First-principles data

Compound, Symmetry, System, Functional, Remark, Electronic density of states near the Fermi level (within about 0.2 eV) [states/eV per atom]
Au2Ge2Te5(11-20), P-3m1, 4.2 Å film, GGA-PBE, doubtful, 0.657
L11 CuNi(11-20), R-3m, 6.2 Å film, LDA, -, 1.238